Simulation summary

crystal, space group, theory, result
CsBe4(BO3)3, "Pnma, no. 62", r2SCAN, cesium 5p occupation number per atom 5.9; VBM-referenced center of mass of the occupied Cs 5p partial DOS -5.91 eV; boron 2p occupation number per atom 1.1; VBM-referenced center of mass of the occupied B 2p partial DOS -4.45 eV; oxygen 2p occupation number per atom 5.0; VBM-referenced center of mass of the occupied O 2p partial DOS -2.93 eV
Y5Sb3, "P63/mcm, no. 193", r²SCAN+rVV10, yttrium 4d occupation number per atom 2.2; EF-referenced center of mass of the occupied Y 4d partial DOS -1.98 eV; antimony 5s occupation number per atom 1.5; EF-referenced center of mass of the occupied Sb 5s partial DOS -10.00 eV; antimony 5p occupation number per atom 3.7; EF-referenced center of mass of the occupied Sb 5p partial DOS -3.27 eV